Calculated properties

| Crystal | Space group | Theory | Mean distance from the Zr site to its 2 nearest neighbours [Å] |
|---|---|---|---|
| ZrPt2S4Te2 | C2/m, No. 12 | r2SCAN+D3(BJ) | 2.568 |
| YZrFe2CGe2 | Cm, No. 8 | r2SCAN meta-GGA | 2.448 |